Calculated properties

With HSE06, we obtain for Sr2LiAgTe2F2 [P-4m2] a SrLiTeF–SrAgTeF mixing energy (P4/nmm endmembers as reference) of -6.754 meV per atom.